Task: estimate the r²SCAN+U result for CoI₂O₆ [P2₁, #4] (remark: the magnetic order is undecided).
Answer: net magnetization 0.33 μB per atom